| Crystal | Symmetry | Case | Functional | Remark | Result |
|---|---|---|---|---|---|
| URuGa<sub>5</sub> | #123 | - | LDA | - | mean density of states in a window of roughly ±0.4 eV centred on E<sub>F</sub> 0.889 states/eV per atom; highest spin magnetic moment among all atomic sites 1.438 μB |
| Pt<sub>5</sub>Al<sub>7</sub> | #38 | - | PBEsol | - | mean density of states in a window of roughly ±0.4 eV centred on E<sub>F</sub> 0.338 states/eV per atom |
| CrRhPtPd | #99 | - | vdW-DF-cx | - | mean density of states in a window of roughly ±0.4 eV centred on E<sub>F</sub> 1.032 states/eV per atom; highest spin magnetic moment among all atomic sites 2.090 μB |
| Fe<sub>2</sub>Co<sub>7</sub>Pd<sub>3</sub> | #8 | - | BEEF-vdW | - | mean density of states in a window of roughly ±0.4 eV centred on E<sub>F</sub> 0.980 states/eV per atom; spin polarization around the Fermi energy -67.40 %; highest spin magnetic moment among all atomic sites 2.757 μB |
| La4WSe2S | Fmmm | - | vdW-DF2 | - | mean density of states in a window of roughly ±0.4 eV centred on E<sub>F</sub> 0.832 states/eV per atom |
| Pt<sub>3</sub>Ge | #140 | under 9 GPa | LDA | doubtful: the average over energy may be far from the value at the Fermi level itself, and can even change the other way | mean density of states in a window of roughly ±0.4 eV centred on E<sub>F</sub> 0.345 states/eV per atom |
| Ti<sub>6</sub>Nb<sub>3</sub>FeRu<sub>2</sub> | #65 | - | HISS | - | mean density of states in a window of roughly ±0.4 eV centred on E<sub>F</sub> 0.587 states/eV per atom |
| ordered TaPdGe<sub>0.5</sub>Si<sub>0.5</sub> | #26 | - | r2SCAN+D3(BJ)-ATM | - | mean density of states in a window of roughly ±0.4 eV centred on E<sub>F</sub> 0.492 states/eV per atom |